[PBEsol ΔSCF on r2SCAN+rVV10 geometries] dried amorphous SiO2, with strained, exposed Si and 1.4 free OH per nm², surface O atom (bonded to H and Si, and to Zr of the adsorbate; 0.3 Å below the adsorbate-free surface's top heavy atom) beside intact adsorbed ZrCl4, coverage 0.69 per nm² (remark: its lab check passed, but had no case like this; one small patch, and a learned potential made the glass; the surface is metastable, as it has a lower form; at best metastable, as a reacted form is lower): core-level O 1s binding energy (from the vacuum level of the adsorbate-free surface, calibrated to one measured line) = 539.37 eV, core-level O 1s binding-energy shift (relative to the substrate's own line) = 1.20 eV